First-principles data

Q: What does r²SCAN+D4 give for an atomically thin sheet of SSb2Se2 (two layers, turned 180°, Se over Se)?
A: The CBM depth below vacuum is 4.81 eV.

Q: What does r2SCAN give for SnW3 (space group Pm-3n, No. 223)?
A: The mean atomic volume is 16.8 A^3/atom.

Q: What does r²SCAN+D3(BJ) give for 2H-TaS2 (space group P63/mmc)?
A: The density of electronic states g(E) within roughly 0.4 eV on either side of the Fermi level is 0.612 states/eV per atom.

Task: estimate the SevenNet-0 (machine-learned potential) result for SrNiSn (space group C2/m).
Answer: B0 43 GPa

Q: What does LDA give for ordered Ni3Si0.5Ge0.5 (space group Fm-3m, No. 225) (1 + 1 superlattice)?
A: The calculated energy gap is 0.00 eV.

Task: estimate the PET-OMat-S (machine-learned potential) result for AsSSc2 (space group R-3m, No. 166).
Answer: B0 88 GPa

Q: What does r²SCAN-L give for ordered Mg0.5Zn0.5O (space group P4/mmm, No. 123) (1 + 1 superlattice)?
A: The calculated energy gap is 1.92 eV.
Experimentally, Mg0.5Zn0.5O (alloy) has a band gap of 4.5 eV (film, metastable solid solution).

Q: What does HSE06 give for O4SnV (space group P-42_1m, No. 113) (2 + 2 superlattice)?
A: The net spin moment is 0.17 μB/atom.

Q: What does rev-vdW-DF2 give for an atomically thin sheet of FeCl2 (iron dichloride) (two layers, turned 180°, Cl over Cl)?
A: The density of electronic states g(E) within roughly 0.2 eV on either side of the Fermi level is 0.801 states/eV per atom, the near-EF spin polarization is -100 %, the maximum local spin moment is 3.498 Bohr magnetons and the interlayer binding energy of the bilayer is 0.161 J m⁻².

Q: What does BEEF-vdW give for Ba2MgSe4Sr (space group P2/m, No. 10) (remark: doubtful: it includes the strain energy of another functional's geometry)?
A: The formation energy from the elements is -1.82 eV atom⁻¹.

Task: estimate the r2SCAN result for NiS3Sr (space group P6_3/mmc, No. 194).
Answer: ρ_calc 3.966 g/cc, mean nearest-neighbour distance 2.459 angstrom, lattice parameter a 6.398 angstrom, cell length c 5.729 angstrom and average distance d_avg from Sr to the 12 nearest atoms 3.326 angstrom

Task: estimate the AM05 result for Lu4Sb2BiAs (space group R-3m) (1 + 1 superlattice) (remark: doubtful: it includes the strain energy of another functional's geometry).
Answer: formation energy from the elements -1.01 eV atom⁻¹

Q: What does PBEsol+DMFT give for Au3Mo2Pd3 (space group Pmmn, No. 59) (2 + 2 superlattice)?
A: The long-time d-shell moment in the paramagnet (maximum over sites) is 1.096 Bohr magnetons, the largest instantaneous d-shell moment m_inst is 2.160 Bohr magnetons and the quasi-particle mass in units of the bare band mass is 1.547.

Task: estimate the r2SCAN result for MgZnC (space group P4/mmm) (2 + 2 superlattice).
Answer: harmonic mean of the directional hole effective masses 0.271 m_e and median optical transition energy 4.726 eV

Task: estimate the SG4 result for MgPbSeTe (space group P6_3mc, No. 186).
Answer: harmonic mean of the directional hole effective masses 0.592 m_e

Q: What does PBEsol give for Co2NiCuAl2In2 (space group Pmm2) (1 + 1 superlattice)?
A: The mean atomic volume is 13.5 A^3/atom.